Calculated properties

* Y8Sb3PTe4 (R-3m): r2SCAN+rVV10 volume-specific absorption cross-section σ_abs/V of a small sphere in H₂O (400–700 nm) 12 μm²/μm³, volume-specific absorption cross-section σ_abs/V of a small sphere in H₂O (700–1350 nm) 15 μm²/μm³